{"formula": "Cu3PtAl12", "sg": "Im-3m", "xc": "PET-OMat-S (machine-learned potential)", "volume [Å³/atom]": 15}
{"formula": "Heusler TiNi2In", "case": "titanium-site hafnium, Hf doping level: 12.5%", "xc": "TPSS", "density of states within about 0.4 eV of the Fermi level [states/eV per atom]": 0.774}